DFT results

[HSE06@PBE] ordered Cd0.5Hg0.5S (space group P3m1), (0001) plane strained biaxially by +1.2%: theoretical band gap = 1.13 eV